Calculated properties

Compound, Space group, Case, Theory, Remark, Surface energy [J/m2]
Sr3Cu2O5 (010), "Immm, no. 71", 5.9 Å film, GGA-PBEsol, -, 1.06
Fe3Pt2Pd (110), "P4/mmm, no. 123", 7.6 Å film, HISS, doubtful: it includes the strain energy of another functional's geometry, 1.69
CaRhN (110), "P4/mmm, no. 123", 7.5 Å film, PET-MAD-S 1.6 (machine-learned potential), -, 0.81
ZrTiAs (100), "I4/mmm, no. 139", 3.7 Å film, HSE06 hybrid DFT, doubtful: it includes the strain energy of another functional's geometry, 2.10
Ca2SnSe4 (010), "Pbam, no. 55", 17.5 Å film, PBEsol+D3, doubtful: it includes the strain energy of another functional's geometry, 0.84
SrPtPoO6 (11-20), "P312, no. 149", 10.8 Å film, r²SCAN+D3(BJ), -, 1.53
Ga3AlN2As2 (010), "Cm, no. 8", 3.5 Å film, DFT-LDA, doubtful: it includes the strain energy of another functional's geometry, 0.26
InSbTe4, C2/m, "(010) surface, 4.3 Å film", r2SCAN meta-GGA, doubtful: it includes the strain energy of another functional's geometry, 0.12
Cs2TiF6 (110), "Fm-3m, no. 225", 6.4 Å film, r2SCAN meta-GGA, -, 0.15
Ba2PtPd, P21/m, "(100) surface, 11.4 Å film", r2SCAN meta-GGA, -, 0.65
Ba2Au, Fd-3m, "(001) surface, 9.9 Å film", HSE06 hybrid DFT, doubtful: it includes the strain energy of another functional's geometry, 0.32
In2B2PAs3 (010), "Cm, no. 8", 7.5 Å film, HSE06 hybrid DFT, doubtful: it includes the strain energy of another functional's geometry, 0.25
SnGe3Se3Te (11-20), "R3m, no. 160", 4.0 Å film, r2SCAN meta-GGA, -, 0.19
Sc4C2SSe, P-6m2, "(11-20) surface, 6.9 Å film", HSE06 hybrid DFT, doubtful: it includes the strain energy of another functional's geometry, 1.54
In2TeS, Pmn21, "(110) surface, 15.6 Å film", PET-MAD-S 1.6 (machine-learned potential), -, 0.33
SrMg2Pt, Cmcm, "(001) surface, 16.2 Å film", r2SCAN meta-GGA, -, 0.76
Al5As3Sb2 (100), "Imm2, no. 44", 8.3 Å film, PBEsol+D3, doubtful: it includes the strain energy of another functional's geometry, 0.84
FePdNi3 (001), "P-1, no. 2", 10.7 Å film, PET-OMat-S (machine-learned potential), -, 2.55
In3Ga2P4Sb, Cm, "(010) surface, 6.2 Å film", r²SCAN+D3(BJ)-ATM, doubtful: it includes the strain energy of another functional's geometry, 0.83
Hf3NbAl2 (10-10), "P-3m1, no. 164", 8.3 Å film, r²SCAN+D3(BJ), -, 2.52
Cd5S3SeTe (100), "Imm2, no. 44", 4.3 Å film, HSE06 hybrid DFT, -, 0.26
Cd2OS (010), "Cm, no. 8", 7.7 Å film, MACE-MPA-0 (machine-learned potential), -, 0.38
Mg4GaSn (101), "P4/mmm, no. 123", 3.8 Å film, GGA-PBEsol, -, 0.63
Pd3Au (100), "I4/mmm, no. 139", 3.9 Å film, r2SCAN meta-GGA, -, 1.64